Ga2B5P6Sb [#160], neutral P vacancy defect (site 6 of 6), supercell of 42 atoms by r2SCAN => largest shift of a host atom 0.376 Å
Ti4NbAl5 [Cm], neutral Nb interstitial, 30-atom cell by r2SCAN => largest shift of a host atom 2.522 Å
TiNi4Au [#216], neutral Ni vacancy defect, supercell of 24 atoms by r2SCAN => largest shift of a host atom 0.070 Å
BaRhO6I [#149], neutral He interstitial, supercell of 27 atoms by r2SCAN => largest shift of a host atom 0.038 Å
SrAcFeO4 [#107], neutral H interstitial, supercell of 35 atoms by r2SCAN => largest shift of a host atom 0.251 Å
Cd3B2O6 [#2], neutral native Cd interstitial, supercell of 44 atoms by HSE06 => largest shift of a host atom 0.671 Å
Al5Ge [#65], neutral B interstitial, supercell of 36 atoms by r2SCAN => largest shift of a host atom 0.165 Å
Ti6Ir7Al16 [Fm-3m], neutral O interstitial, 29-atom cell by r2SCAN => largest shift of a host atom 0.097 Å
Ba2SrAg6 [#162], neutral C interstitial, supercell of 27 atoms by r2SCAN => largest shift of a host atom 0.467 Å
Sr2GdRuO6 [P21/c], neutral O interstitial, 40-atom cell by PBEsol (remark: not the ground state) => largest shift of a host atom 0.260 Å
Sr2YAsO6 [R-3], neutral O vacancy, 30-atom cell by r2SCAN => largest shift of a host atom 0.409 Å
ordered Ga0.5Al1.5NAs [#6], neutral Ga vacancy defect, supercell of 32 atoms by r2SCAN => largest shift of a host atom 0.461 Å
CsRb2MgBr5 [#71], neutral Br vacancy defect (next to 2 Mg), supercell of 36 atoms by HSE06 => largest shift of a host atom 0.131 Å
MnFe5Co2 [#139], neutral B interstitial, supercell of 32 atoms by r2SCAN => largest shift of a host atom 0.396 Å
InAl2AsSb2 [#1], neutral O interstitial, supercell of 48 atoms by r2SCAN => largest shift of a host atom 0.761 Å
Cd6S2SeTe3 [#8], neutral Cu interstitial, supercell of 36 atoms by PBEsol => largest shift of a host atom 0.138 Å
MoReS3Te [#6], neutral native Mo interstitial, supercell of 24 atoms by r2SCAN+rVV10 => largest shift of a host atom 0.457 Å
TiSn3S6Se2 [#156], neutral Li interstitial, supercell of 36 atoms by r2SCAN+D3(BJ) => largest shift of a host atom 0.292 Å
Al6As5Sb [R3], neutral Sb interstitial, 48-atom cell by HSE06 => largest shift of a host atom 1.413 Å
Ba3Pt7B2 [C2/m], neutral Pt vacancy (13-fold site), 36-atom cell by r2SCAN => largest shift of a host atom 0.141 Å
BaVAsO6 [#149], neutral native As interstitial, supercell of 27 atoms by r2SCAN => largest shift of a host atom 0.412 Å
V2Pd [P4/nmm], neutral N interstitial, 24-atom cell by r2SCAN => largest shift of a host atom 0.325 Å
AgIn2 [#225], neutral O interstitial, supercell of 24 atoms by r2SCAN => largest shift of a host atom 0.596 Å
CaPbSn2O6 [#38], neutral O vacancy defect (site 2 of 4), supercell of 30 atoms by HSE06 => largest shift of a host atom 0.521 Å
HfIrGa5 [#123], neutral native Hf interstitial, supercell of 28 atoms by r2SCAN => largest shift of a host atom 0.627 Å
CaLa2Ru [C2/m], neutral H interstitial, 24-atom cell by r2SCAN (remark: doubtful: the cells may differ in a second way, such as a distortion that only some of them made, so their differences needn't come from the stated change) => largest shift of a host atom 0.428 Å
cesium sodium bismuth chloride (Cs2NaBiCl6) [#225], neutral native Bi interstitial, supercell of 30 atoms by r2SCAN => largest shift of a host atom 0.908 Å
ordered Cs0.5Rb0.5CaBi [#99], neutral native Bi interstitial, supercell of 24 atoms by r2SCAN => largest shift of a host atom 1.465 Å
SrCd2Ge2 [#139], neutral C interstitial, supercell of 25 atoms by r2SCAN => largest shift of a host atom 0.537 Å
Ga5AlSn [#123], neutral C interstitial, supercell of 28 atoms by r2SCAN => largest shift of a host atom 0.376 Å
ordered In0.375Ga0.5Al0.125Sb [#6], neutral native In interstitial, supercell of 32 atoms by r2SCAN => largest shift of a host atom 2.850 Å
ThNAt [P4/nmm], neutral H interstitial, 24-atom cell by r2SCAN+D3(BJ) => largest shift of a host atom 0.026 Å